DFT results

Calculations on a defect pair of a hafnium vacancy and a substitutional phosphorus impurity at the silicon site in hafnon (HfSiO$_4$) (charge 0, spin 1/2, about C1 symmetry, nucleus: O with 1 Si at 1.63 Å and 2 Hf at 2.10 to 2.33 Å, 2.76 Å from the atom with the most spin) with r²SCAN on HSE06 geometries (remark: this charge is never the stable one; in a test radical the isotropic part was over 25% off the all-electron value) yield an isotropic ¹⁷O hyperfine coupling a of -8.05 MHz and an axial ¹⁷O hyperfine coupling b (A∥ = a + 2b) of -7.20 MHz.

With r²SCAN+rVV10, we obtain for the short-circuited Pt/BaTiO$_3$/Pt heterostructure (tetragonal P4mm film, all layers (001)-oriented) (17 cation planes thick, ending in BaO, fcc Pt strained to fit the film, abrupt single-domain model, with Ca in place of all the outermost cations at its top interface, polarized away from the top interface, reached by spontaneous reversal from the opposite polarity, planes counted from the interface that the polarization points away from) (remark: not checked against measurements) an out-of-plane polar cation-anion offset in cation plane 13 of 0.14 Å, an out-of-plane polar cation-anion offset in cation plane 14 of 0.15 Å, an out-of-plane polar cation-anion offset in cation plane 15 of 0.14 Å, an out-of-plane polar cation-anion offset in cation plane 16 of 0.14 Å and an out-of-plane polar cation-anion offset in cation plane 17 of 0.16 Å.

Calculations on an unsupported (101) film with a thickness of 1.32 nm, made of Pt$_2$Si (I4/mmm) (12 atomic layers, both faces Pt-terminated and cut 0.82 Å above the next Si layer) with r2SCAN meta-GGA yield a relaxed interlayer spacing (layers 1 and 2 from the top) of 0.511 Å, a relaxed interlayer spacing (layers 2 and 3 from the top) of 0.922 Å and a relaxed interlayer spacing (layers 3 and 4 from the top) of 1.603 Å.

Calculations on the sublimation Ti2(dmae)4(C2H4O2)2(s) → Ti2(dmae)4(C2H4O2)2(g) (C2H4O2 has SMILES [O-]CC[O-]) (molecular crystal, space group P-1, 1 formula unit per primitive cell) with rev-vdW-DF2 (remark: this method missed its lab check on differences between like compounds; this functional's sublimation energies depend on the pseudopotentials) yield a static sublimation energy (no vibrations) of 176.2 kJ/mol, a sublimation enthalpy at 298 K of 171.6 kJ/mol, an energy to separate the crystal into unrelaxed molecules of 206.0 kJ/mol and an energy change of a free molecule on relaxing from its shape in the crystal of -29.8 kJ/mol.